TASK on r2SCAN+rVV10 geometries run on orthorhombic (Pca2_1) Hf₀.₅Zr₀.₅O₂(001) ferroelectric capacitor with W(110) electrodes at zero bias, 8 cation planes thick, ordered alloy, bcc W strained to fit the film, abrupt single-domain model, polarization counted from cubic fluorite, with Sr in place of all the outermost cations and 1 O removed for each outermost cation at its top interface, polarized away from the top interface (remark: the same calculation in HSE06 missed its lab check) finished: electron injection barrier at the electrode from which the polarization points away = 1.28 eV, Schottky barrier for electrons ΦBn (P toward the contact) = 2.43 eV, Φp (P pointing away from the interface) = 4.07 eV, φBp at the interface where P points from the film into the electrode = 2.92 eV